First-principles data

We ran r2SCAN molecular dynamics on the recoil ejection of H from the surface of amino-functionalized m-HfO2(001) with bridging NH2 at 3.8 per nm² and bridging OH at 3.8 per nm² (kick along the outward normal to the H atom, which has 1 H-O bond to the surface and lies 1.39 Å below the highest atom, 1.06 nm² cell at 0 K, one trajectory after a recoil of 6.002 eV) and found that its rise of the H (at 1.63 fs) is 0.54 Å, its rise of the H (at 3.59 fs) is 1.05 Å, its rise of the H (at 6.4 fs) is 1.52 Å, its rise of the H (at 13.51 fs) is 2.03 Å, its rise of the H (at 23.12 fs) is 2.53 Å and its rise of the H (at 32.08 fs) is 3.03 Å.